{"compound": "Mg4Zn4P12ON24", "space_group": "P-43m, No. 215", "method": "hybrid DFT (HSE06)", "calculated min. direct gap [eV]": 3.96}
{"compound": "WTeS", "space_group": "Cm, No. 8", "method": "hybrid DFT (HSE06)", "calculated min. direct gap [eV]": 1.49, "calculated band-gap energy (incl. SOC) [eV]": 1.23}
{"compound": "Mg2Mo3O8", "space_group": "P63mc, No. 186", "method": "hybrid DFT (HSE06)", "calculated min. direct gap [eV]": 2.98, "calculated band-gap energy (incl. SOC) [eV]": 2.98}
{"compound": "Ca3GeTe4", "space_group": "R3m, No. 160", "method": "hybrid DFT (HSE06)", "calculated min. direct gap [eV]": 1.49, "calculated band-gap energy (incl. SOC) [eV]": 1.46}
{"compound": "Rb3GdSc2O6", "space_group": "I-42d, No. 122", "method": "hybrid DFT (HSE06)", "calculated min. direct gap [eV]": 4.71, "calculated band-gap energy (incl. SOC) [eV]": 4.65}
{"compound": "LiCaCuSnS4", "space_group": "I-4, No. 82", "method": "hybrid DFT (HSE06)", "calculated min. direct gap [eV]": 2.63}
{"compound": "BaSr4O5", "space_group": "C2/m, No. 12", "method": "hybrid DFT (HSE06)", "calculated min. direct gap [eV]": 4.43}
{"compound": "SrMgO2", "space_group": "Pnma", "method": "hybrid DFT (HSE06)", "calculated min. direct gap [eV]": 4.69}